| Crystal | Symmetry | Case | Theory | Vacuum work function [eV] |
|---|---|---|---|---|
| orthorhombic NbYB4(031) surface | Pmmm, orthorhombic | - | r²SCAN | 3.45 |
| ScTi2N3 | Immm | (010) surface | r²SCAN | 2.46 |
| tetragonal Ni2YSi2(103) surface | I4/mmm, tetragonal | no spin | r²SCAN | 4.13 |
| orthorhombic NiLiSi(201) surface | Pnma, orthorhombic | no spin | r²SCAN | 3.79 |